compound  space group  functional  formation energy [eV/atom]
rhombohedral Sc2Bi2Te3  R-3m  PBE+D3(BJ)  -0.26
tetragonal NiCoAl2  P4/mmm  SevenNet-l3i5 (machine-learned potential)  -0.66
monoclinic SnC3O8  C2  r2SCAN  -1.10
MgGeN2  P3m1  PET-OMat-S+D3(BJ) (machine-learned potential)  -0.54